First-principles data

At the HSE06 level, Ge3Si11 (space group R3m) (+1.6% uniaxial strain along [1-100]) (remark: without LO-TO splitting) shows a maximum zone-center phonon frequency (no LO-TO splitting) of 510 cm-1.
At the HSE06 level, In2CS (space group I-42d) shows a calculated Eg of 1.47 eV.
According to WC, LiRbNa2S2 (space group P4mm) has a calculated smallest valence-to-conduction band gap at the same k-point of 1.996 eV.
At the r2SCAN level, IrAg2CuAl4 (space group P3m1) shows a volume per atom of 15.7 Å³/atom.
At the r2SCAN level, NaAlSe2 (space group R-3m) shows a hole effective mass (harmonic mean over directions) of 0.559 mₑ.
At the PBEsol level, Ta2V (space group I4/mmm) shows a θD^el of 267.1 K.
At the HISS level, Ca3SeSi2C (space group Cmmm) shows a calculated Eg of 0.00 eV.
According to PBEsol, In4S3 (space group R-3m) has a Voigt–Reuss–Hill shear modulus of 18.46 GPa, a VRH Young's modulus of 49.24 GPa, an elastic stiffness coefficient c11 of 72.38 GPa, an elastic stiffness coefficient c12 of 35.21 GPa, an elastic stiffness coefficient c13 of 39.96 GPa and an elastic stiffness coefficient c33 of 68.81 GPa.